{"compound": "unsupported w-AlN(10-10) film (P6_3mc, 6 cation layers)", "system": "(2×1) surface cell of 31 Å², 4 H2O adsorbed per side", "method": "r2SCAN+rVV10", "remark": "not checked against measurements", "polar displacement at the film centre normalised to bulk, projected on the bulk polarisation direction [%]": 100, "abs. IP polar displacement, cations vs. anions, film center [angstrom]": 0.590, "abs. OOP polar displacement, cations vs. anions, film center [angstrom]": 0.000}